Calculated properties

## ordered Hf0.25Zr0.75P (Pm-3m, no. 221)
DFT-LDA results
electronic density of states near the Fermi level (within about 0.4 eV): 0.463 states/eV per atom

## Ta2ZrK3O9 (P-3m1, no. 164), neutral O_i, 45-atom simulation cell
r²SCAN results
electronic density of states near the Fermi level (within about 0.4 eV): 0.455 states/eV per atom

## ordered Sn0.1875Si0.3125Ge0.5 (R3m, no. 160)
EV93 results
electronic density of states near the Fermi level (within about 0.4 eV): 0.043 states/eV per atom

## RhCo2Al4 (R-3m)
HSE results
electronic density of states near the Fermi level (within about 0.4 eV): 0.434 states/eV per atom

## Fe2Si (P-3m1, no. 164), Mo_Fe (next to 2 Fe and 6 Si), on 1 of 24 sublattice sites
BEEF-vdW results
electronic density of states near the Fermi level (within about 0.4 eV): 0.723 states/eV per atom
DOS spin polarization near EF: 12.42 %
total magnetic moment per cell: 26.27 μ_B
maximum site-projected spin moment: 2.599 μ_B

## GaTi4Ge7 (C2, no. 5), neutral V_Ti (next to 10 Ge), 48-atom simulation cell
GGA-PBEsol results
electronic density of states near the Fermi level (within about 0.4 eV): 0.346 states/eV per atom

## Zr2VSe6, sheet
HSE results
remark: doubtful: the run may have ended in a false, metastable or unconverged electronic or spin state
electronic density of states near the Fermi level (within about 0.4 eV): 0.150 states/eV per atom
DOS spin polarization near EF: 77.52 %
maximum site-projected spin moment: 1.194 μ_B

## ZnCuBa2O4 (P4/mmm, no. 123), neutral V_O (5-fold site), 32-atom simulation cell
GGA-PBEsol results
electronic density of states near the Fermi level (within about 0.4 eV): 0.119 states/eV per atom

## TaSi2 (P3112, no. 151), Be_Si, on 1 of 18 sublattice sites
GGA-PBEsol results
electronic density of states near the Fermi level (within about 0.4 eV): 0.280 states/eV per atom

## Rh5Mo3 (Amm2, no. 38), neutral V_Rh (site 1 of 3), 32-atom simulation cell
r²SCAN results
electronic density of states near the Fermi level (within about 0.4 eV): 0.805 states/eV per atom

## ordered HfS0.25SeTe0.75 (P1, no. 1), neutral V_Se (site 2 of 4), 24-atom simulation cell
optB88-vdW results
electronic density of states near the Fermi level (within about 0.4 eV): 0.342 states/eV per atom

## Ti4AlSiN2 (P-6m2), neutral N-on-Si antisite, 32-atom cell
HISS results
electronic density of states near the Fermi level (within about 0.4 eV): 0.315 states/eV per atom

## Pd4Yb3 (R-3, no. 148), Ta_Yb, on 1 of 12 sublattice sites
HSE12 results
electronic density of states near the Fermi level (within about 0.4 eV): 0.317 states/eV per atom

## AlHf4C2Se (P-6m2, no. 187), neutral V_Se, 32-atom simulation cell
SCAN results
electronic density of states near the Fermi level (within about 0.4 eV): 0.272 states/eV per atom

## Zn3WZr4 (P4/mmm, no. 123)
r²SCAN+rVV10 results
electronic density of states near the Fermi level (within about 0.4 eV): 0.668 states/eV per atom

## ordered Hf0.6Ti0.4N (I4/mmm, no. 139), neutral H_i, 50-atom simulation cell
GGA-PBEsol results
electronic density of states near the Fermi level (within about 0.4 eV): 0.380 states/eV per atom

## Ca2Cu3InGa4 (P-4m2)
optPBE-vdW results
electronic density of states near the Fermi level (within about 0.4 eV): 0.392 states/eV per atom

## Nb3CrAl2C2 (P3m1)
GGA-PBEsol results
electronic density of states near the Fermi level (within about 0.4 eV): 0.479 states/eV per atom

## TiMo2TaS8 (P-6m2)
r²SCAN+SOC results
electronic density of states near the Fermi level (within about 0.4 eV): 0.287 states/eV per atom

## Au2Nb3 (I4/mmm, no. 139), Sn_Au, on 1 of 10 sublattice sites
N12-SX results
electronic density of states near the Fermi level (within about 0.4 eV): 0.418 states/eV per atom

## Co3LuB2 (P6/mmm, no. 191), Y_Lu, on 1 of 6 sublattice sites
HSE results
electronic density of states near the Fermi level (within about 0.4 eV): 0.252 states/eV per atom

## ordered MoS0.5Te0.5Se (Pm, no. 6)
r²SCAN-L results
electronic density of states near the Fermi level (within about 0.4 eV): 0.312 states/eV per atom

## AlIrRuMo5 (Pmm2, no. 25), neutral Ir_Ru, 32-atom simulation cell
HISS results
electronic density of states near the Fermi level (within about 0.4 eV): 0.395 states/eV per atom

## ScRh6P4 (P-6)
optB88-vdW results
electronic density of states near the Fermi level (within about 0.4 eV): 0.478 states/eV per atom

## In2Ca5 (C2/c, no. 15)
HSE results
electronic density of states near the Fermi level (within about 0.4 eV): 0.456 states/eV per atom

## InZr3C (Pm-3m, no. 221), neutral V_In, 40-atom simulation cell
OFR2 results
electronic density of states near the Fermi level (within about 0.4 eV): 0.608 states/eV per atom

## NiTi2 (Fd-3m, no. 227)
GGA-PBEsol results
electronic density of states near the Fermi level (within about 0.4 eV): 1.485 states/eV per atom

## TiCr4Se8 (P-3m1, no. 164)
HSE results
electronic density of states near the Fermi level (within about 0.4 eV): 0.105 states/eV per atom
DOS spin polarization near EF: 65.36 %
maximum site-projected spin moment: 3.220 μ_B

## AuPdPt2Ba6 (R3, no. 146)
GGA-PBEsol results
electronic density of states near the Fermi level (within about 0.4 eV): 0.598 states/eV per atom

## Au4Cu2Pd (P4/mmm, no. 123)
r²SCAN results
electronic density of states near the Fermi level (within about 0.4 eV): 0.269 states/eV per atom

## ordered Hf0.25Zr0.5Ti0.25N (I-4m2, no. 119)
r²SCAN+rVV10 results
electronic density of states near the Fermi level (within about 0.4 eV): 0.391 states/eV per atom

## SrYGa4 (I-4m2), Sc substituting for Sr, 1 in 5
GGA-PBEsol results
electronic density of states near the Fermi level (within about 0.4 eV): 0.506 states/eV per atom